DFT results

Mn6GaSn in P-6m2, spin polarisation off by LDA -> theoretical band gap 0.00 eV
ordered Ge0.25Si0.75C in P3m1, +1.5% (0001) biaxial strain, out-of-plane dimension fixed by HSE06@PBE -> theoretical band gap 2.94 eV
Sr2CuTl2O6 in Cmce, under uniaxial strain of -1.6% in the [010] direction by PBEsol -> theoretical band gap 0.00 eV
CuW in P4/mmm by PBEsol -> theoretical band gap 0.00 eV
SnZrS2Te2, atomically thin sheet, isotropic in-plane strain of +1.5% by PBEsol -> theoretical band gap 0.00 eV
GaAlAs2 in P3m1 by r2SCAN -> theoretical band gap 1.34 eV
PbSiP2 in R3m, -1.6% biaxial strain in the (0001) plane by HSE06 -> theoretical band gap 0.23 eV
W2Mo2S5Se3 in P3m1, (0001) biaxial strain, ε = +1.5% by HSE06@PBE (remark: doubtful: the step to a band edge, which was taken from another method's bands, may not hold here) -> theoretical band gap 0.68 eV